Within BLYP, the (110) surface of Mg3ScNi4 (P4/mmm) (6.5 Å film) (remark: doubtful: it includes the strain energy of another functional's geometry) is found to have a surface energy of 1.1 J/m2.